{"formula": "SnGeSi4", "sg": "P-3m1", "xc": "MS1", "remark": "doubtful: the gap is so narrow that the bands may be crossed or inverted", "calculated smallest direct gap [eV]": 0.512}
{"formula": "SnMg2K2Rb2Si", "sg": "Amm2", "case": "on the lattice of Rb2K2Cd2SnSi", "xc": "HSE", "calculated band gap [eV]": 0.56}
{"formula": "VSc2AsO8", "sg": "Amm2", "case": "+2.25% biaxial strain in the (001) plane, other dimensions held", "xc": "GW (G0W0@PBEsol)", "onset of strong absorption (10 per μm) [eV]": 6.036, "reflectance at 589 nm [%]": 9.318, "refractive index at 589 nm": 1.879, "extinction coefficient at 589 nm": 0.000, "refractive index at 193 nm": 2.610, "extinction coefficient at 193 nm": 0.566}
{"formula": "Pd5Cu3", "sg": "C2/m", "xc": "HSE", "volume [Å³ per atom]": 14.2}
{"formula": "Ti6W5Ru intermetallic", "sg": "Immm", "xc": "r²SCAN", "density [g/cm³]": 11.54, "mean distance to the nearest neighbour [Å]": 2.698, "lattice constant a [Å]": 4.447, "lattice constant b [Å]": 6.365, "lattice constant c [Å]": 13.29, "mean distance from the Ti site to its 8 nearest neighbours [Å]": 2.732}
{"formula": "ordered Hf0.5Zr0.5C", "sg": "P4/mmm", "xc": "TPSS", "calculated band gap [eV]": 0.00}
{"formula": "strontium indium silicide Sr2In6Si", "sg": "P-3m1", "xc": "MACE-MPA-0 (machine-learned potential)", "bulk modulus [GPa]": 35}
{"formula": "WCu5", "sg": "Amm2", "case": "-4.5% biaxial strain in the (100) plane", "xc": "r²SCAN", "lattice constant a [Å]": 4.412, "lattice constant b [Å]": 2.406, "lattice constant c [Å]": 13.25, "density [g/cm³]": 11.84, "mean distance to the nearest neighbour [Å]": 2.404, "shortest distance from W to its first shell of neighbours [Å]": 2.406}
{"formula": "C6H10INO2", "sg": "P-1", "xc": "TASK", "calculated band gap [eV]": 4.61}
{"formula": "AlGa2PAs2", "sg": "Imm2", "case": "-3% biaxial strain in the (010) plane, other dimensions held", "xc": "GGA-PBEsol", "energy relative to the unstrained cell [meV/atom]": 24.64, "mean in-plane stress, positive in tension [GPa]": -6.253}
{"formula": "Y2Zr2BiSb", "sg": "Cmcm", "xc": "GGA-PBEsol", "energy of formation [eV per atom]": -0.77}
{"formula": "PtCu5Al4 intermetallic", "sg": "P3m1", "xc": "rev-vdW-DF2", "remark": "doubtful", "density of states within about 0.2 eV of the Fermi level [states/eV per atom]": 0.379}